6-layer stack of BN in Ab Bc Ca Bc Ca Ab stacking, stacking sequence read from the bottom up, capital letters denote anions
functional: r²SCAN+rVV10
remark: not checked against measurements
wavefunction weight on layer 5 from the bottom at the conduction band edge E_c: 34 %
wavefunction weight on layer 6 from the bottom at the conduction band edge E_c: 28 %